First-principles data

A (110) thin film of TaCuZn₂ (thickness of about 8 Å, with substitution of the outermost Cu by Co) was studied in GGA-PBEsol, where its magnetic moment per atom equals 0.15 μB per atom.
Within HSE, a (111) thin film of Hf₂Co₆B (thickness: approx. 9 Å, indexing: ordered cell, substitution: Ir for outermost Co) is found to have a magnetic moment per atom of 0.39 μB per atom.
Within r²SCAN, monoclinic Ca₂CrNbO₆ in P2₁/c, #14 (remark: not the ground state) is found to have a magnetic moment per atom of 0.30 μB per atom.
Within HSE, the (100) facet of tetragonal europium dicarbide (EuC₂) in I4/mmm, #139 (9.5-Å-thick slab) is found to have a magnetic moment per atom of 2.29 μB per atom.
a monoclinic SrAgCrTe₃(010) slab in P2₁/m, #11 (4.2-Å-thick slab) was studied in r²SCAN, where its magnetic moment per atom equals 0.50 μB per atom.
Within r²SCAN, a monoclinic K₂IrCl₂Br₄(001) slab in C2/m, #12 (17.5-Å-thick slab) is found to have a magnetic moment per atom of 0.11 μB per atom.
Within HSE, Sc3RhCo2 in P4/mmm is found to have a magnetic moment per atom of 0.09 μB per atom.
Within WC, a tetragonal Fe₅Co₃(100) slab in I4/mmm, #139 (4.0-Å-thick slab) is found to have a magnetic moment per atom of 2.41 μB per atom.